| Crystal | Space group | System | Method | Remark | Density of states within about 0.2 eV of the Fermi energy [states/eV per atom] |
|---|---|---|---|---|---|
| Au6RhZr2 | #12 | - | r2SCAN+SOC | - | 0.384 |
| AgAu(11-20) surface | #187 | 7.1 Å thick | r²SCAN | doubtful | 0.349 |